First-principles data

r2SCAN-D4//ωB97X-D3(BJ) run on the gas-phase dissociative ionization e⁻ + SiOCl(OH) → SiCl(OH)⁺ + O + 2 e⁻ (remark: not checked against measurements) finished: thermodynamic energy threshold E_thr at 0 K = 14.82 eV
LAK on r2SCAN geometries run on amorphous InGaZnO4 (cooled at 270 K/ps), O atom (bonded to 1 In and 2 Ga; 3.24 Å from the defect) at interstitial H (charge +1; as a hydroxyl; nearest metals Ga at 2.4 Å, Zn at 2.6 Å, Ga at 2.6 Å, In at 2.7 Å and In at 2.7 Å) (remark: such values missed their lab check; a learned potential made the glass) finished: ¹⁷O quadrupolar coupling constant C_Q = 4.45 MHz
r2SCAN+rVV10 run on hydroxylated wurtzite ZnO(0001), with 5.6 bridging OH per nm², surface O atom (bonded to 2 H and Zn; donating 2 H bonds to O; 0.6 Å above the adsorbate-free surface's top heavy atom) beside reacted acetylacetone (enol) (split into C5H7O2 (on Zn) and H (on O)), coverage 0.92 per nm² (remark: the slab has an unscreened polarization field; other products may be lower) finished: shortest O–H bond length = 0.98 Å, O-H bond length (max) = 1.00 Å, length of the O–Zn bond = 2.06 Å, closest H···O contact among donated hydrogen bonds = 1.67 Å
r2SCAN+rVV10 run on CF adsorbed on Ru(0001)-(2×2)-O with 0.25 ML O in hcp hollows, adsorbed without dissociation, 0.99/nm² (remark: at best metastable, as a reacted form is lower in r2SCAN+rVV10) finished: deformation energy of the surface = 0.27 eV, adsorbate preparation energy = 0.04 eV, interaction energy of the deformed adsorbate and surface = -5.28 eV, nonlocal dispersion component of E_ads = -0.20 eV, ΔZPE of adsorption = 0.10 eV, highest adsorbate harmonic frequency = 1183 cm⁻¹
HSE06 run on tetragonal (P42/nmc) ZrO2 with Mg on 3.12% of the cation sites and Mo on 3.12% of the cation sites, stress-free, one quasi-random Zr30MgMoO64 cell (remark: the same calculation in r2SCAN+rVV10 missed its lab check) finished: one third of the trace of the static dielectric tensor at fixed strain = 46.3, smallest principal component of the clamped static dielectric tensor = 19.9, intermediate principal clamped static permittivity ε^S = 58.1, highest principal static relative permittivity at constant strain = 61.0
PBEsol + harmonic transition-state theory on rescaled r2SCAN geometries and vibrations run on Ta₂N (space group P-31m), Clᵢ migration, at rest Cl takes a site of N and pushes that atom out, in the fastest direction, within the (001) plane, under 1 bar each of HCl and H2, as if the solution stayed dilute and no compound formed (remark: not checked against measurements; the lowest interstitial has a host atom off its site, which may take a high barrier to reach; the small cell strains the saddle, raising its energy; reaching this path from the most stable site may cost more) finished: log10 P (permeability in atoms/m/s, T = 100 °C) = -72.9, log10 P (permeability in atoms/m/s, T = 400 °C) = -33.1, log10 P (permeability in atoms/m/s, T = 800 °C) = -14.6
transition-state theory on HSE06-D3(BJ)//r2SCAN+rVV10 run on amorphous Ta2O5 with 4.7 OH per nm², (ethylcyclopentadienyl)(pyrrolyl)ruthenium adsorbed, 1.27 nm² cell, gas at 10 Pa (remark: not checked against measurements; one patch of a glass that a learned potential made; the slab has a lower form) finished: log10 of the equilibrium site occupancy (fraction of sites) by the intact molecule at 250 °C, neglecting reactions = 0.0
B2GP-PLYP-D3(BJ)//ωB97X-D3(BJ) run on gaseous WOBr2, name: dibromooxotungsten (remark: not checked against measurements; a ground state's spin is unsure) finished: vertical ionization energy = 8.51 eV, adiabatic ionization energy (AIE) = 8.31 eV, vertical electron affinity = 1.94 eV, EA_adiab = 2.01 eV
r2SCAN run on Mo (space group Im-3m), under uniaxial tension along [211], all other stress components relaxed finished: transverse strain along [01-1] at 1% tensile strain = -0.3 %, transverse strain along [01-1] at 2.5% tensile strain = -0.7 %, transverse strain along [01-1] at 5% tensile strain = -1.5 %, transverse strain along [01-1] at 7.5% tensile strain = -2.3 %, transverse strain along [01-1] at 10% tensile strain = -3.2 %, transverse strain along [01-1] at 12.5% tensile strain = -4.1 %
transition-state theory on HSE06-D3(BJ)//r2SCAN+rVV10 run on amorphous Si3N4 with 4.3 NH2 and 4.3 NH per nm², HfCl4 adsorbed on a full inhibitor layer of pivalic acid (bound by tBuCOOH + NH2* → C5H9O2* + NH3; 3.4 per nm²), less one molecule per cell,, 1.16 nm² cell, gas at 10 Pa (remark: not checked against measurements; one patch of a glass that a learned potential made; the slab has a lower form; with estimated vibrations) finished: log10 of the equilibrium site occupancy (fraction of sites) by the intact molecule at 250 °C, neglecting reactions = -0.6
HSE06 run on Hf₀.₅Zr₀.₅O₂ in the polar orthorhombic Pca2_1 structure with Y replacing 3.12% and Sc replacing 3.12% of the cations, charge-balanced by vacancies on 1.56% of the O sites, zero stress, single Hf₁₅Zr₁₅YScO₆₃ SQS, single domain, axis 1 ∥ long axis, axis 3 ∥ P (fluorite reference) (remark: not checked against measurements) finished: elastic stiffness coefficient c11 (Voigt notation) = 353 GPa, elastic stiffness coefficient c22 (Voigt notation) = 399 GPa, elastic stiffness coefficient c33 (Voigt notation) = 399 GPa, elastic stiffness coefficient c23 (Voigt notation) = 131 GPa, elastic stiffness coefficient c13 (Voigt notation) = 105 GPa, elastic stiffness coefficient c12 (Voigt notation) = 138 GPa
PBE0-D3(BJ) run on gaseous La(iBu)3 finished: R(La-C), central atom-ligand = 2.474 Å, IAO charge on the central La = 1.01 e, atoms-in-molecules (AIM) charge of the central La atom = 1.81 e
HISS run on alpha-quartz SiO₂ (space group P3₂21), point defect Kᵢ, net spin moment: 0 μB for charge +1, 1 μB for charge 0 (remark: one charge is never the lowest (negative U); one vibration describes it poorly; from an extrapolated curve; such values missed their lab check) finished: Huang-Rhys parameter for charge state 0, from the relaxed geometry of charge state +1 = 150
harmonic transition-state theory on RPBE//rev-vdW-DF2 run on the reaction AlCl2* → AlCl* + Cl* on Al/Rh-terminated RhAl(110) finished: base-10 logarithm of the forward reaction rate constant in s⁻¹ at 200 °C = 10.4, base-10 logarithm of the forward reaction rate constant in s⁻¹ at 300 °C = 10.8, base-10 logarithm of the forward reaction rate constant in s⁻¹ at 400 °C = 11.1, log10 of the reverse reaction rate per site in s⁻¹ at unit coverages and 300 °C = 11.2
harmonic transition-state theory on optB88-vdW//rev-vdW-DF2 run on the reaction SiBr3Cl* → SiBr2Cl* + Br* on Si-terminated TaSi2(10-12) (remark: the same calculation in rev-vdW-DF2 missed its lab check on barriers) finished: base-10 logarithm of the forward reaction rate constant in s⁻¹ at 200 °C = 8.7, base-10 logarithm of the forward reaction rate constant in s⁻¹ at 300 °C = 9.4, base-10 logarithm of the forward reaction rate constant in s⁻¹ at 400 °C = 9.9, log10 of the reverse reaction rate per site in s⁻¹ at unit coverages and 300 °C = -1.5, log10 of the reaction probability per gas-surface collision at 300 °C = -2.5
HSE06 on r2SCAN geometries run on amorphous phase of In-Ga-Zn-O with 2:1:1 cation stoichiometry, In atom (neighbours O at 2.07, 2.09, 2.15, 2.25, 2.40 and 2.47 Å; nearest metal Zn at 3.03 Å; 4.48 Å from the defect) at an O vacancy (charge +1; the missing O was bonded to 3 In and 1 Zn; nearest metals In at 1.4 Å, In at 2.5 Å, In at 2.6 Å, Zn at 2.6 Å and Zn at 3.6 Å) (remark: not checked against measurements; a learned potential made the glass; it may ionize in a larger cell; this method's Ga and In couplings were 30 to 70% too small in two measured radicals; the isotropic part lacks core polarization; this form is never the stable one in HSE06) finished: A_iso(¹¹⁵In) = 169 MHz, ¹¹⁵In hyperfine coupling tensor principal component (smallest in magnitude) = 165 MHz, principal ¹¹⁵In hyperfine coupling constant of intermediate magnitude = 165 MHz, ¹¹⁵In hyperfine coupling tensor principal component (largest in magnitude) = 178 MHz
HSE06 on r2SCAN+rVV10 geometries run on antipolar orthorhombic (Pbca) Hf0.5Zr0.5O2 with Mg on 3.12% of the cation sites and compensating vacancies on 1.56% of the O sites, clamped to the polar phase's (111) plane at +1% biaxial strain, in its own lowest orientation, one quasi-random Zr16Hf15MgO63 cell (remark: not checked against measurements) finished: highest occupied level relative to that of the polar Pca2_1 film, aligned at the anions = -0.10 eV, anion-aligned conduction band edge, with the polar Pca21 film's conduction band edge as zero = 0.05 eV
PBEsol ΔSCF on r2SCAN+rVV10 geometries run on clean Ir(111) surface, C atom (in C2H5; bonded to 2 H and C, and to Ir of the surface) of reacted ZnEt2 (split into C2H5Zn (on Ir) and C2H5 (on Ir)), θ = 0.98 nm⁻² (remark: not checked against measurements; other products may be lower) finished: core-level C 1s binding-energy shift (relative to C bonded to 2 H, C and Zn in gaseous ZnEt2, after adding the adsorbate-free surface's work function) = -0.97 eV
ωB97M-V//ωB97X-D3(BJ) run on gas-phase abstraction reaction of GeCl₂ with CH₃ to give GeCl and CH₃Cl finished: reaction enthalpy ΔHr (298 K) = 50.7 kJ/mol, ΔG of reaction at 100 °C and 1 bar = 54.9 kJ/mol, ΔG of reaction at 200 °C and 1 bar = 56.4 kJ/mol, ΔG of reaction at 300 °C and 1 bar = 58.2 kJ/mol, ΔG of reaction at 400 °C and 1 bar = 60.2 kJ/mol
HSE06 on r2SCAN+rVV10 geometries run on layered hexagonal GaN alloyed with B (4.17% of the cation sublattice), flat layers imposed, on a wurtzite-phase (0001) template at -1% epitaxial strain, single quasirandom Ga₄₆B₂N₄₈ supercell (remark: not checked against measurements) finished: highest occupied level with respect to that of the wurtzite film, using the anions for alignment = -0.12 eV, conduction-band minimum (CBM) position vs. that of the WZ film, with energies lined up at the anions = 0.04 eV
HSE06 on r2SCAN geometries run on bulk SiGe (F-43m) in which 3.12% of the germanium sites are occupied by aluminum (impurity density 7.3×10²⁰ cm⁻³), ordered alloy, periodic dopants in charge state q = 0, undoped lattice parameters from r2SCAN, w/o SOC (remark: this method missed its lab check) finished: hole optical effective mass = 0.325 m0, plasma energy Ep without background dielectric screening = 1.76 eV
r2SCAN+rVV10 run on a free-standing (111) film of 5 cation layers cut from polar orthorhombic (Pca21) ZrO2, polar axis c, with 3 H2O taken up on each face and 1 × (H⁺ taken off on the positive face and H⁺ added on the negative face) per 46 Å² cell (remark: not checked against measurements) finished: eff. coordination no., cation layer 1 from the positive-polarization side = 6.6, eff. coordination no., cation layer 2 from the positive-polarization side = 6.7, eff. coordination no., cation layer 3 from the positive-polarization side = 6.8, eff. coordination no., cation layer 4 from the positive-polarization side = 6.7, eff. coordination no., cation layer 5 from the positive-polarization side = 6.6
r2SCAN+rVV10 run on clean W(110) surface, reaction HfCp(NMe2)3 → C11H22HfN3* + H* (by C-H scission; HfCp(NMe2)3 = (cyclopentadienyl)tris(dimethylamido)hafnium) at a full inhibitor layer of trimethoxy(propyl)silane (bound by Si(nPr)(OMe)3 → SiC5H13O2* + CH2O* + ½ H2; 2.0 per nm²), 1.48 nm² surface unit cell (remark: the inhibitors move aside, over an unknown barrier) finished: QTAIM charge of the reacting W atom at the transition state = 0.24 e, QTAIM charge of the reacting C atom at the transition state = 0.29 e, QTAIM charge of the reacting H atom at the transition state = -0.29 e
r2SCAN run on alpha-Al₂O₃ (space group R-3c), V_Al, defect charge of -3 (remark: a lower structure may have been missed; this charge state may not be the stable one) finished: radial distance r from the vacancy site to each of the 3 nearest O atoms = 2.01 Å, distance of the 4th through 6th closest oxygen atoms from the vacancy center = 2.13 Å
r2SCAN run on interstitial H near the interface of SiO2 on Si(110), 1.5 Å into the Si from interface 1, bonded to 2 Si at charge +1, bonded to 1 Si at charge -1 (remark: one site in one model; one charge is only metastable; the same calculation in HSE06 missed its lab check) finished: (+1/0) charge transition level above the Si VBM = 0.99 eV
HSE06-D3(BJ)//r2SCAN+rVV10 run on Si₀.₅Ge₀.₅(100)-(2×1) with its dimer atoms each bearing one H, etch step (*Ge)2SiH2 + H(g) → (*Ge)SiH3 + *Ge• (H• breaking the Si-Ge back bond, from the Si side; once the site has reacted with 1 H2), site with one Si atom initially bonded to two H (1.49, 1.49 Å) and two Ge (2.38, 2.38 Å), 1.22 nm² surface cell (remark: not checked against measurements; one random arrangement of the alloy) finished: ΔE from the separated reactants to the product = -1.16 eV
r2SCAN-D4//ωB97X-D3(BJ) run on gas-phase dissociative ionization e⁻ + i-C3F7OCH3 → CH3OC(CF3)2⁺ + F + 2 e⁻, parent molecule: heptafluoroisopropyl methyl ether finished: thermodynamic energy threshold E_thr at 0 K = 12.79 eV
PBEsol run on bcc Mo(110) / about 7 Å of melt-quenched MoO2 / fcc Cu(111) junction, the lowest in energy of 3 small samples, listed from the bottom up, matched at 11:14 surface cells, strained by up to 1.7%, each crystal's close-packed rows turned from the last one's by 4° (remark: the same calculation in r2SCAN missed its lab check; a learned potential made the glass; the film has reacted with the leads) finished: unrelaxed work of separation at the weakest rigid cut = 1.67 J/m², relaxed work of separation at the weakest unrelaxed cut = 1.39 J/m², rigid work of separation between the lower Mo and the MoO₂ = 9.55 J/m², unrelaxed work of separation of the MoO₂/upper Cu interface = 1.67 J/m²
RPBE//rev-vdW-DF2 run on acac adsorbed on Al/Ni-terminated NiAl(110) precovered with 6.4 O per nm², 0.94 nm² cell, acac: acetylacetonate (remark: the same calculation in rev-vdW-DF2 missed its lab check on clean surfaces; the search may have missed a lower arrangement of the layer) finished: formation energy relative to CH₄(g), H₂O(g) and H₂(g) = 5.74 eV, adsorption energy penalty vs. the clean surface (positive = weaker binding) = -0.08 eV
transition-state theory with Eckart tunneling on ωB97M-V//ωB97X-D3(BJ) run on reaction of Zn(CH₃)₂ with SiH₄ to form Zn(SiH₃)(CH₃) and CH₄ in the gas phase (remark: not checked against measurements) finished: log10 of the fraction of collisions leading to reaction at 100 °C (high-pressure limit) = -28.1, log10 of the fraction of collisions leading to reaction at 200 °C (high-pressure limit) = -22.9, log10 of the fraction of collisions leading to reaction at 300 °C (high-pressure limit) = -19.3, log10 of the fraction of collisions leading to reaction at 400 °C (high-pressure limit) = -16.8
RPBE//rev-vdW-DF2 run on reaction Ti(CH3CH(CH3)O)3(NH2)* → Ti(CH3CH(CH3)O)3(NH)* + H* on N/Ti-terminated TiN(100) finished: energy barrier for the surface reaction from the adsorbed initial state = 1.44 eV
ωB97M-V//ωB97X-D3(BJ) run on gas-phase dissociative electron attachment e⁻ + SnCl3(OiPr) → SnCl2(OiPr) + Cl⁻ (remark: not checked against measurements) finished: thermodynamic energy threshold E_thr at 0 K = 0.03 eV